Computed values

Sb substituted at the W position in non-crystalline W36Si14N50, sample mean, one value per site by RPBE on r2SCAN geometries (remark: not checked against measurements; a learned potential made the glass; only 1 site gave a value; sites were chosen for an easy hop of the host's atom) → defect-pair binding energy with a neighbouring V_W (positive: attractive, negative: repulsive) 0.57 eV, vacancy-assisted diffusion activation energy measured from the W self-diffusion value (difference of migration barriers, less the binding to the vacancy) -0.42 eV
Bi substituted at the W position in non-crystalline W4N, sample mean, one value per site by RPBE on r2SCAN geometries (remark: not checked against measurements; a learned potential made the glass; only 2 sites gave a value; sites were chosen for an easy hop of the host's atom) → defect-pair binding energy with a neighbouring V_W (positive: attractive, negative: repulsive) 1.42 eV
Ga substituted at the W position in non-crystalline Ni55W45, sample mean, one value per site by DFT-r2SCAN (remark: not checked against measurements; a learned potential made the glass; only 1 site gave a value; sites were chosen for an easy hop of the host's atom) → defect-pair binding energy with a neighbouring V_W (positive: attractive, negative: repulsive) 0.06 eV
Ge substituted at the W position in non-crystalline W39Si23N38, sample mean, one value per site by DFT-r2SCAN (remark: not checked against measurements; a learned potential made the glass; some hops don't start from their lowest state; some hops differ from the host atom's; sites were chosen for an easy hop of the host's atom) → defect-pair binding energy with a neighbouring V_W (positive: attractive, negative: repulsive) 0.21 eV
In substituted at the W position in non-crystalline W39Si23N38, sample mean, one value per site by DFT-r2SCAN (remark: not checked against measurements; a learned potential made the glass; some hops differ from the host atom's; sites were chosen for an easy hop of the host's atom) → defect-pair binding energy with a neighbouring V_W (positive: attractive, negative: repulsive) 0.81 eV
Pt substituted at the W position in non-crystalline W39Si23N38, sample mean, one value per site by DFT-r2SCAN (remark: not checked against measurements; a learned potential made the glass; only 2 sites gave a value; sites were chosen for an easy hop of the host's atom) → defect-pair binding energy with a neighbouring V_W (positive: attractive, negative: repulsive) 0.11 eV, vacancy-assisted diffusion activation energy measured from the W self-diffusion value (difference of migration barriers, less the binding to the vacancy) -0.31 eV
Ga substituted at the W position in non-crystalline W36Si14N50, sample mean, one value per site by RPBE on r2SCAN geometries (remark: not checked against measurements; a learned potential made the glass; only 1 site gave a value; sites were chosen for an easy hop of the host's atom) → defect-pair binding energy with a neighbouring V_W (positive: attractive, negative: repulsive) 0.78 eV
La substituted at the W position in non-crystalline W50Si20N30, sample mean, one value per site by RPBE on r2SCAN geometries (remark: not checked against measurements; a learned potential made the glass; the glass settled further at some sites; some hops differ from the host atom's; sites were chosen for an easy hop of the host's atom) → defect-pair binding energy with a neighbouring V_W (positive: attractive, negative: repulsive) 1.85 eV
V substituted at the W position in non-crystalline WSi2, sample mean, one value per site by RPBE on r2SCAN geometries (remark: not checked against measurements; a learned potential made the glass; sites were chosen for an easy hop of the host's atom) → defect-pair binding energy with a neighbouring V_W (positive: attractive, negative: repulsive) -0.12 eV, migration barrier into a neighboring W vacancy 1.83 eV, vacancy-assisted diffusion activation energy measured from the W self-diffusion value (difference of migration barriers, less the binding to the vacancy) -0.29 eV